Calculated properties

## N,N'-di-tert-butylacetamidine adsorbed on bare Cu(111), coverage 0.67 per nm², intact
r2SCAN+rVV10 results
net Bader charge on the adsorbate: 0.02 e
work function change on adsorption: -1.17 eV

## vacuum-separated ZrO₂ (100) slab containing 8 cation planes and constructed from the tetragonal structure (space group P42/nmc), indexed on a 3.6 × 3.6 × 5.2 Å cell, with 3 HF taken up on each face per 37 Å² cell
r2SCAN+rVV10 results
remark: not checked against measurements; it may have no barrier to the lower form; sensitive to the arrangement of H; only metastable
mean bond length of OH bound to 3 cations (at the face with the higher vacuum level): 2.31 Å
mean Bader charge of OH bound to 3 cations (at the face with the higher vacuum level): -0.69 e
mean bond length of H2O bound to 1 cation (at the face with the higher vacuum level): 2.34 Å
mean Bader charge of H2O bound to 1 cation (at the face with the higher vacuum level): 0.04 e

## a-In–Ga–Zn–O with cation ratio In:Ga:Zn = 3:1:1, O atom (bonded to 4 In at 2.12 to 2.38 Å), defect-free, quenched sample 3
LAK on r2SCAN geometries results
remark: such values missed their lab check; a learned potential made the glass
quadrupole coupling C_Q of ¹⁷O: 2.81 MHz

## cubic Rh (Fm3̄m), exchange of a solute Cu atom with a neighboring Rh vacancy, 2.69 Å jump with fractional vector 0, 0.5, 0.5
DFT (r2SCAN) results
remark: not checked against measurements
energy barrier: 0.85 eV

## clean Ge(001)-2×1, with its top layer of Si, reaction PH3(g) → PH2* + H* (dissociative adsorption) at the two atoms of one dimer (bare Si and bare Si), 2.56 nm² cell
RPBE//r2SCAN+rVV10 results
remark: not checked against measurements
adsorption energy before reaction (negative if bound): -0.67 eV
reaction energy (from the separated reactants to the product): -1.72 eV

## cubic TiN (Fm3̄m), Mn diffusion by exchange with a vacancy, on N's site, paired with a vacancy of N, rich limits set by the pure elements or spontaneous vacancies, ignoring other compounds
RPBE on r2SCAN geometries results
remark: the same calculation in r2SCAN missed its lab check; diffusion in real samples may be far faster
activation energy of diffusion with equilibrium vacancies (Ti-rich): 2.00 eV
activation energy of diffusion with equilibrium vacancies (N-rich): 3.77 eV

## V_O in a-In-Zn-O (In:Zn = 1:1), mean over samples
r2SCAN + transition-state theory results
remark: a learned potential made the glass; not checked against measurements
activation energy of the defect's diffusivity (charge +2, 100 to 400 °C): 1.13 eV

## substitutional F at the Al site 2.7 Å below the Al-terminated γ-TiAl(110) surface, indices of the four-atom cell, F relaxes off the site
RPBE on rescaled rev-vdW-DF2 geometries results
remark: the same calculation in rev-vdW-DF2 missed its lab check on pure metals
substitution energy (F taken from gaseous HF minus ½ H2, Al returned to solid Al): 1.94 eV
segregation energy (from the like site 5.5 Å deep, negative if this site is favored): -0.09 eV

## a-SiO₂ with OH:Si = 1:6 (Si₃₆O₇₅H₆ cell), one CH4 molecule, at one cell's bottleneck, in a ring of 12 Si and 12 O atoms, centred 2.35 Å from the nearest atom of the undisturbed glass, closest contact H to O 2.11 Å, at the transition state
r2SCAN+rVV10 results
remark: the glass is a bond-switching model
Bader charge of the molecule: 0.00 e
longest bond length in the molecule: 1.089 Å
largest displacement of an atom of the glass: 0.97 Å
strain energy of the glass: 0.40 eV

## native oxide of Co metal (wurtzite CoO(0001) model, 5.7 bridging OH groups per nm²), reaction O-H* + Ru(tmm)(CO)3 → O-Ru(CO)3(tmm·H)* (Ru(tmm)(CO)3 = tricarbonyl(trimethylenemethane)ruthenium) at a full inhibitor layer of acetylacetone (enol) (bound by Hacac + OH* → C5H7O2* + H2O; 2.8 per nm²), 1.40 nm² cell, gas at 10 Pa
transition-state theory on optB88-vdW//r2SCAN+rVV10 results
remark: not checked against measurements; from a constrained structure, not a true saddle; other bonds change too; this method nearly closes the oxide's gap; with estimated vibrations
log10 of the net rate per site in s⁻¹, ignoring competing reactions (150 °C): -23.1
log10 of the net rate per site in s⁻¹, ignoring competing reactions (250 °C): -18.8
log10 of the net rate per site in s⁻¹, ignoring competing reactions (350 °C): -15.9

## interstitial H₂ in amorphous In-Ga-O (In:Ga = 3:1), mean over sites beside voids, Fermi level at the conduction band minimum, against H2 gas
DFT (r2SCAN) results
remark: a learned potential made the glass; not checked against measurements
formation energy (charge 0, where H2 stays whole): 0.24 eV

## RhCl(PF₃)₂ + SiH₂Cl₂ → RhH(PF₃)₂ + SiHCl₃ TS (ligand exchange, gas phase), singlet path, step 2 of 2
ωB97X-D3(BJ) results
magnitude of the imaginary frequency: 38 cm-1
Rh-Si distance (additional bond between the two reactants): 2.47 Å
Rh-Si Mayer bond order (additional bond between the two reactants): 0.62
P-H distance (additional bond between the two reactants): 2.27 Å
P-H Mayer bond order (additional bond between the two reactants): 0.14
total Hirshfeld charge on the first reactant's atoms: 0.12 e

## zinc-blende InP (F-43m), S on P's site, charge +1, no free-carrier scattering, 1e20 defects/cm³
PBEsol (partly with r2SCAN force constants) + T-matrix and Boltzmann transport results
remark: the same calculation in r2SCAN missed its lab check on dopants that give free carriers; the defect's scattering is probably a little low
mean phonon-defect scattering rate from the force-constant change alone (0.5 THz): 0.0036 ns⁻¹
mean phonon-defect scattering rate from the force-constant change alone (1 THz): 0.15 ns⁻¹
mean phonon-defect scattering rate from the force-constant change alone (1.5 THz): 3.4 ns⁻¹
mean phonon-defect scattering rate from the force-constant change alone (2 THz): 12 ns⁻¹
mean phonon-defect scattering rate from the force-constant change alone (3 THz): 2.6 ns⁻¹

## amorphous HfO₂ sandwiched between TiN(001) electrodes with 5.2 additional O atoms/nm², O atom (bonded to 3 Hf at 2.08 to 2.21 Å; 2.0 Å from the defect's centre; 5.0 Å into the amorphous HfO2 from the electrode's outer plane) at an O vacancy (4.2 Å into the amorphous HfO2 from the electrode's outer plane) in a stack
PBEsol ΔSCF on r2SCAN geometries results
remark: atoms' shifts narrowly missed their lab check; one small model of the interface; the stack has a lower, rebuilt form; includes a wider rearrangement of the stack; the oxide's binding energies are probably too high
core-level O 1s binding energy (from the Fermi level, calibrated to one measured line): 530.26 eV

## clean GaN(11-20), reaction Ge (adatom) + Ga (top layer) → Ge (top layer) + Ga (adatom) (incorporation of an adatom), 1.14 nm² cell
r2SCAN+rVV10 results
mean length of the Ge atom's bonds to the host (as an adatom): 2.43 Å
mean length of the Ge atom's bonds to the host (in the top layer): 2.10 Å

## S-site Nb in free-standing 2H-WS₂ single layer
r2SCAN+rVV10 results
remark: a lower bound, as the guest's own compounds aren't counted; not checked against measurements
formation energy when neutral (W-rich, with Nb from bcc Nb): 3.32 eV
formation energy when neutral (S-rich, with Nb from bcc Nb): 4.60 eV

## ZnO, O-site S complexed with Zn-site Ag, charge -1, atom: Ag with 3 O at 2.27 to 2.29 Å, 1 S at 2.45 Å and 2 Zn at 2.86 to 2.87 Å, part of the defect
DFT (r2SCAN) results
Bader charge of Ag (ground state): 0.49 e

## amorphous In-Ga-Zn oxide (In:Ga:Zn = 10:1:1), O atom (bonded to 4 In; to 3 In without the defect; 2.64 Å from the defect) at an O vacancy holding two H (charge 0; as two H on metals; the missing O was bonded to 4 In; nearest metals In at 2.1 Å, In at 2.2 Å, In at 2.3 Å, In at 2.3 Å and In at 3.4 Å)
DFT (r2SCAN) results
remark: such values missed their lab check; a learned potential made the glass
quadrupole coupling C_Q of ¹⁷O: 2.30 MHz
field-gradient asymmetry η: 0.80

## Hf(N(CH3)2)2Cp adsorbed on Si-terminated HfSi(210) (axes b < c < a)
RPBE//rev-vdW-DF2 results
remark: the same calculation in rev-vdW-DF2 missed its lab check
formation energy (against Hf(s), CH4(g), NH3(g) and H2(g)): 8.86 eV

## Cu₂O(100) with a bridging OH density of 5.6 nm⁻², as a model of the native oxide on Cu, reaction C2H3O2* + H2 → AcOH + H* at a full inhibitor layer of acetic acid (bound by AcOH + OH* → C2H3O2* + H2O; 5.6 per nm²), 1.43 nm² cell
r2SCAN+rVV10 results
remark: the reference surface relaxed to a lower form
H-O distance at the transition state (a bond that the reaction forms): 1.28 Å
H-Cu distance at the transition state (a bond that the reaction forms): 1.53 Å
H-H distance at the transition state (a bond that the reaction breaks): 1.00 Å
O-Cu distance at the transition state (a bond that the reaction breaks, shorter of two): 1.86 Å
O-Cu distance at the transition state (a bond that the reaction breaks, longer of two): 2.29 Å
lower bound on the transition state's imaginary frequency: 599 cm-1

## Mo3Al (Pm-3n), randomly placed Mo atoms on Al sites, 12.0 per 100 lattice sites, or 48% of the Al sites, atoms at rest, averaged over directions
LDA + Kubo-Greenwood on PBEsol geometries results
remark: not checked against measurements
residual resistivity: 78.8 μΩ cm
residual resistivity per defect concentration: 6.6 μΩ cm per % of sites

## OSG (SiCOH) with one methyl group per three Si atoms (modeled as Si₃₀C₁₀O₅₅H₃₀), reaction Si-O + HCl → Si-Cl + H-O of one molecule with one Si-O bond, at one 1.63 Å bond picked for a low product, with the attacked Si bonded to 3 O and 1 C, and the leaving O to 2 Si at an angle of 151° to the bond, with the molecule beside it, before it reacts
r2SCAN+rVV10 results
remark: the glass is a bond-switching model
distance from the attacked Si to the leaving O: 1.66 Å
distance from the attacked Si to the molecule's Cl: 3.67 Å
distance from the molecule's Cl to the transferred H: 1.30 Å
distance from the leaving O to the transferred H: 1.79 Å

## H₂ on hydroxyl-covered β-Ga₂O₃(010), terminal OH density 5.8 nm⁻², bridging OH density 5.8 nm⁻², coverage 0.73 per nm², intact
r2SCAN+rVV10 results
deformation energy of the surface: 0.00 eV
deformation energy of the adsorbate: 0.00 eV
interaction energy of the deformed adsorbate and surface: -0.12 eV
nonlocal dispersion term of the adsorption energy: -0.06 eV
zero-point energy change on adsorption: 0.08 eV
highest harmonic wavenumber of the adsorbate: 4333 cm-1

## gas-phase reaction PMe2(SMe) → PMe2 + SMe
r2SCAN-D4//PBE0-D3(BJ) results
remark: not checked against measurements
bond dissociation enthalpy at 298 K: 264.7 kJ/mol